reaction AlH3(N(CH3)3)* → AlH3* + N(CH3)3* on Ir(111) precovered with 1.9 hfac per nm², 1.61 nm² cell, hfac: hexafluoroacetylacetonate / harmonic transition-state theory on RPBE//rev-vdW-DF2 (remark: it may split as it lands; the barrier may be too high, as the path starts above the reactants' lowest state; only an estimate, as no saddle converged; may be too fast, as any rise to the separated fragments isn't counted; further bonds break past the saddle) / log10 k_fwd (s⁻¹) at 200 °C -12.8 / log10 k_fwd (s⁻¹) at 300 °C -8.3 / log10 k_fwd (s⁻¹) at 400 °C -5.1
the reaction CH2CH* → CH2* + CH* on Sc/Si-terminated ScSi(010) (axes c < a < b) / harmonic transition-state theory on r²SCAN+rVV10//rev-vdW-DF2 (remark: the same calculation in rev-vdW-DF2 missed its lab check on barriers) / log10 k_fwd (s⁻¹) at 200 °C -4.1 / log10 k_fwd (s⁻¹) at 300 °C -1.1 / log10 k_fwd (s⁻¹) at 400 °C 1.0 / log10 of the reverse rate coefficient in s⁻¹ per surface site at 300 °C, for unit coverages of the reacting species 2.0
reaction Ni(CH2CHCH2)(Cp)* → Ni(cyclo[CCHCHCHCH])(CH2CHCH2)* + H* on Al-terminated Ni2Al3(10-11) / harmonic transition-state theory on r²SCAN+rVV10//rev-vdW-DF2 (remark: the same calculation in rev-vdW-DF2 missed its lab check on barriers; the path may rise further; only an estimate, as no saddle converged) / log10 k_fwd (s⁻¹) at 200 °C 11.5 / log10 k_fwd (s⁻¹) at 300 °C 11.6 / log10 k_fwd (s⁻¹) at 400 °C 11.7 / log10 of the reactive sticking probability at 300 °C 0.0
Br loss from SiBr2* to give SiBr* and Br* on the Si-terminated (210) facet of HfSi (axis convention b < c < a) / harmonic transition-state theory on r²SCAN+rVV10//rev-vdW-DF2 (remark: the same calculation in rev-vdW-DF2 missed its lab check on barriers) / log10 k_fwd (s⁻¹) at 200 °C 11.1 / log10 k_fwd (s⁻¹) at 300 °C 11.4 / log10 k_fwd (s⁻¹) at 400 °C 11.6 / log10 of the reverse rate coefficient in s⁻¹ per surface site at 300 °C, for unit coverages of the reacting species 9.3 / log10 of the reactive sticking probability at 300 °C 0.0
reaction Pt(CH3)3(Cp)* → Pt(CH2)(CH3)2(Cp)* + H* on Pt(111) / harmonic transition-state theory on RPBE//rev-vdW-DF2 (remark: the reactant is unbound in this method, so this means little) / log10 k_fwd (s⁻¹) at 200 °C 5.3 / log10 k_fwd (s⁻¹) at 300 °C 6.6 / log10 k_fwd (s⁻¹) at 400 °C 7.5
the reaction SiHI* → SiH* + I* on Co/Si-terminated CoSi2(110) / harmonic transition-state theory on rev-vdW-DF2 (remark: this method missed its lab check on barriers) / log10 k_fwd (s⁻¹) at 200 °C 10.9 / log10 k_fwd (s⁻¹) at 300 °C 11.2 / log10 k_fwd (s⁻¹) at 400 °C 11.4 / log10 of the reverse rate coefficient in s⁻¹ per surface site at 300 °C, for unit coverages of the reacting species 5.4
surface reaction Al(CH3)2ClI* → Al(CH3)ClI* + CH3* on θ-phase CuAl2(101) (Al/Cu termination) / harmonic transition-state theory on r²SCAN+rVV10//rev-vdW-DF2 (remark: the same calculation in rev-vdW-DF2 missed its lab check on barriers; an earlier saddle may be higher) / log10 k_fwd (s⁻¹) at 200 °C 4.2 / log10 k_fwd (s⁻¹) at 300 °C 5.7 / log10 k_fwd (s⁻¹) at 400 °C 6.8 / log10 of the reverse rate coefficient in s⁻¹ per surface site at 300 °C, for unit coverages of the reacting species 0.9
SiH3N(CH3)2* → SiH2N(CH3)2* + H* on the Si-terminated TaSi2(10-12) surface with 7.9 CH3O/nm² preadsorbed, simulation cell of 1.53 nm² in the surface plane / harmonic transition-state theory on rev-vdW-DF2 (remark: this method missed its lab check on clean surfaces' barriers; the surface itself rearranges; the layer rearranges into a lower form than its reference; an adsorbed state may be short-lived; it may split as it lands; the layer has a lower arrangement that the search missed; counts from the reactant's rearranged layer; the top may be too high, as its layer is in a higher form than the reactant's; the search may have missed a lower arrangement of the layer; may include a further rebuilding of the surface; may be too fast, as any rise to the separated fragments isn't counted) / log10 k_fwd (s⁻¹) at 200 °C -1.9 / log10 k_fwd (s⁻¹) at 300 °C 0.1 / log10 k_fwd (s⁻¹) at 400 °C 1.5